Compound; Space group; Method; Computed band-gap energy (incl. SOC) [eV]
Fe3Sb(PO4)6; R3; r2SCAN+U; 0.00
Bi2RuSc3Zr3; P-62m, #189; r²SCAN; 0.00
Bi2F11Y; Ibam, #72; r²SCAN; 0.00
K2LaPaTe4; P2/m, #10; r2SCAN+rVV10; 0.00
In2Pt9V; P4/mmm, #123; r²SCAN; 0.00
Au6Ca2Zn3; R-3c, #167; r²SCAN; 0.00
Ba4CaHf3O12; Im-3m; r²SCAN; 0.00
BiMnO4; I41md; r2SCAN+U; 0.00
As2IrLaRh; P4/nmm, #129; r²SCAN; 0.00
Ag2CeO2Se2U; P4mm, #99; r²SCAN; 0.00
HfMg14Sn; Amm2, #38; r²SCAN; 0.00
RaNiH4; Cmcm; r²SCAN; 0.00
Ba5BiIn2; I4/mcm, #140; r²SCAN; 0.00
Au3IrSr6; P21/c, #14; r²SCAN; 0.00
CoFe2Pt9; P4/mmm, #123; r²SCAN; 0.00
I8LiV3; R-3m, #166; r2SCAN+U+rVV10; 0.00